Calculated properties

Crystal & Symmetry & System & Theory & Remark & Result \\
\hline
Mg2RhAu & P4/mmm & neutral Rh vacancy, 32-atom cell, from the pure elements & r2SCAN+SOC & doubtful: it includes the strain energy of another functional's geometry & energy of formation 1.49 eV \\
Au4Sn3Sb & Pmm2 & - & r2SCAN+D3(BJ)-ATM & - & average DOS within approximately ±0.4 eV of the Fermi level 0.416 states/eV per atom \\
Mo1 Se2 Te10 Ti4 W1 & Cm & - & HSE12 & - & calculated band gap 0.00 eV \\
In1 Se3 Y1 & R3m & 2D sheet, 1-layer-thick film & rVV10 & - & E_form -1.09 eV per atom \\